Simulation summary

1. Nb<sub>8</sub>C<sub>5</sub>N in Cmmm: DFT-LDA longest N–neighbour distance in the first coordination sphere 2.179 Å